First-principles data

| Crystal | Space group | Case | Method | Density of states N(E) averaged over approximately EF ± 0.2 eV [states/eV per atom] |
|---|---|---|---|---|
| tetragonal intermetallic TaW4Ir5(110) surface | P4/mmm, tetragonal | 3.9 Å slab | v2-sregTM | 0.926 |